DFT results

r2SCAN+rVV10 run on perovskite BaTiO3 with 1 Bi for Ba and 1 Sc for Ti in 8 formula units, one quasi-random cell, stress-free (remark: not checked against measurements) finished: energy relative to 0.875 perovskite BaTiO3 + 0.125 perovskite BiScO3 = 15.0 meV per formula unit